Q: What does ωB97X-D3(BJ) give for gaseous Rh(acac)(C4H6)⁻ (doublet, anion of: (acetylacetonato)(butadiene)rhodium)?
A: The shortest Rh–O bond length (central atom to ligand) is 2.134 Å, the center-to-ligand d$_{max}$(Rh–O) is 2.212 Å, the shortest Rh–C bond length (central atom to ligand) is 2.083 Å, the center-to-ligand d$_{max}$(Rh–C) is 2.357 Å, the smallest C4H6-Rh-O angle is 124 degrees and the largest C4H6-Rh-O angle is 145 degrees.

Q: What does ωB97X-D3(BJ) give for gaseous RhO(OH)⁻ (quartet, anion of: hydroxooxorhodium)?
A: The shortest Rh–O bond length (central atom to ligand) is 1.746 Å, the center-to-ligand d$_{max}$(Rh–O) is 2.029 Å and the bond angle ∠(O–Rh–O) is 179 °.

Q: What does ωB97X-D3(BJ) give for gaseous Rh(acac)(chd)⁻ (doublet, anion of: (acetylacetonato)(1,3-cyclohexadiene)rhodium)?
A: The shortest Rh–O bond length (central atom to ligand) is 2.133 Å, the center-to-ligand d$_{max}$(Rh–O) is 2.209 Å, the shortest Rh–C bond length (central atom to ligand) is 2.080 Å, the center-to-ligand d$_{max}$(Rh–C) is 2.314 Å, the bond angle ∠(O–Rh–O) is 86 ° and the smallest O-Rh-chd angle is 128 degrees.

Q: What does ωB97X-D3(BJ) give for gaseous RhO3 (name: rhodium trioxide)?
A: The shortest Rh–O bond length (central atom to ligand) is 1.675 Å, the center-to-ligand d$_{max}$(Rh–O) is 1.707 Å, the smallest angle between two Rh–O bonds at the same Rh atom is 112 ° and the θ$_{max}$(O–Rh–O) is 124 °.